Computed values

Ag2HgSnSeS3 (Cm) was studied in PET-OMAD-S+D3(BJ) (machine-learned potential), where its volume equals 23.8 Å³ per atom.

Within GGA-PBEsol, Zr2WAu (Fm-3m) is found to have a volume of 18.6 Å³ per atom.